Simulation summary

- Sc₃ZrB₈ (space group P6/mmm, no. 191): r2SCAN, Reuss's bound at 300 K Reuss bulk modulus K_R at 300 K (r2SCAN) 197.7 GPa
- Mg₅Pd₂(101̄0) slab (space group P6₃/mmc, no. 194): DFT-r2SCAN surface energy 1.00 J/m²
- CaAl2O4 (space group P21/m): DFT-r2SCAN BTE-calculated LTC along the a axis at 600 K using r2SCAN 10.79 W m⁻¹ K⁻¹, κ_ph(600 K) parallel to b from the Peierls–Boltzmann equation at the r²SCAN level 7.76 W m⁻¹ K⁻¹, lattice thermal conductivity along the c axis at 600 K (BTE, r2SCAN) 5.82 W m⁻¹ K⁻¹, phonon mean free path at which the normalized cumulative κ_L reaches 0.5 (BTE with r2SCAN, T = 600 K) 14.3 nm, isotopically pure average lattice thermal conductivity at 600 K (r2SCAN, BTE) 8.09 W m⁻¹ K⁻¹, τ_4ph⁻¹/τ_tot⁻¹ for heat-carrying modes (r2SCAN-BTE, T = 600 K) 7.4 %
- ErCrO4 (space group I41/a): r2SCAN+U (remark: 4f moments left out; the magnetic order is undecided) largest local moment 0.80 μB, saturation magnetization 0.00 T, energy advantage of parallel spin alignment over the best alternative arrangement -1 meV per magnetic atom
- NaTaB₄ (space group P6/mmm, no. 191): DFT-r2SCAN shear modulus 127 GPa, E-modulus 298 GPa
- Ca2VO3 (space group Immm), double counting: following, bands: r2scan, kelvin: 600, wavelength: 633: r2SCAN+DMFT at 600 K with no U on the anions, paramagnetic, at long wavelengths long-wavelength refractive index from DMFT 2.01
- scheelite-type BaWO4 (space group I41/a): DFT-HSE06 ε(0) 9.1; vs lab value: static permittivity = 8.2 (ceramic, microwave)
- LaBiO₃ (space group R3c, no. 161): DFT-r2SCAN ε(0) 23.4
- RaSn₃O₄ (space group P6̄2c, no. 190): DFT-r2SCAN largest eigenvalue of κ_lat (r2SCAN, phonon BTE, T = 300 K) 8.46 W m⁻¹ K⁻¹
- CdAlSbSe (space group R3m, no. 160): Boltzmann equation in r2SCAN+rVV10 Wigner coherence term as a fraction of the total lattice thermal conductivity at 300 K (r2SCAN, Boltzmann transport) 0.64 %, κ_L,max/κ_L,min at 300 K (r2SCAN, BTE) 1.21, smallest principal value of the lattice thermal conductivity tensor at 300 K from the Boltzmann transport equation with r²SCAN 7.72 W m⁻¹ K⁻¹, r2SCAN Boltzmann-equation mean phonon linewidth relative to frequency at 300 K 1.06 %, r2SCAN BTE lattice thermal conductivity at 300 K, averaged over x, y and z 8.82 W m⁻¹ K⁻¹
- MgCoNi(103) slab (space group Imma, no. 74): DFT-r2SCAN workfunction 4.11 eV
- MnZrO3 (space group R-3), temperature: 300: r2SCAN+U Γ_4ph/Γ_total of heat-carrying phonons at 300 K (r2SCAN+U, BTE) 8.8 %, phonon mean free path at 50% cumulative lattice thermal conductivity at 300 K (BTE, r2SCAN+U) 53.1 nm
- Ho₃SiS₂ (space group Immm, no. 71): DFT-r2SCAN average volume per atom 22.0 Å³/atom
- SrRhBi2 (space group Cmcm): DFT-r2SCAN formation energy from the elements -0.56 eV per atom
- alpha-Sb₂Te₃, temperature: 300: Boltzmann equation in r2SCAN+rVV10 r2SCAN Boltzmann-equation mean phonon linewidth relative to frequency at 300 K 3.29 %, Wigner coherence term as a fraction of the total lattice thermal conductivity at 300 K (r2SCAN, Boltzmann transport) 10.11 %
- wurtzite-derived BeSiN₂: full matrix elements in PBEsol, on HSE06's bands mobility of holes computed using the full matrix elements 75 cm² V⁻¹ s⁻¹
- anti-K2NiF4-type Sr₄P₂O: r2SCAN+rVV10 electron effective mass for density of states calculations 0.36 m0, hole density-of-states effective mass 2.19 m0, smallest splitting between the lowest and next conduction bands near the conduction band minimum 0.76 eV, lightest principal electron mass 0.25 m0, heaviest principal electron mass 0.88 m0, absolute CBM offset between spin channels 0.00 eV
- V₃B₂ (space group P4/mbm, no. 127): DFT-PBEsol electrical resistivity of a square nanowire 8 nm wide at 300 K 19.0 μΩ cm
- As₂Se₂S (space group C2/m, no. 12): r2SCAN's bands fitted to HSE06's (with spin-orbit coupling) E_g used (HSE06+SOC) 1.08 eV
- La₄Rh₃Si (space group Pmm2, no. 25): anisotropic Eliashberg theory in r2SCAN T_c (anisotropic Eliashberg, r2SCAN, any SOC correction included) 1.4 K
- GaV2O4 (space group I41/amd): r2SCAN+U magnetic moment per atom 0.00 μB/atom
- monoclinic ZrO₂ (space group P2₁/c, no. 14): DFT-r2SCAN high-frequency dielectric constant 4.85, frequency of the lowest-lying optical mode 102 1/cm, maximum zone-center phonon frequency with LO-TO splitting 806 1/cm; vs lab value: ZrO2 (tetragonal, P42/nmc): electronic permittivity = 4.9 (average over directions)
- LiNbO3-type ZnSnO₃: DD-r2SCANH with spin-orbit coupling smallest vertical gap relative to the band gap E_g, both from DD-r2SCANH 0.00 eV
- U₂Co₃Ge (space group P6₃/mmc, no. 194): DFT-r2SCAN calculated band gap 0.00 eV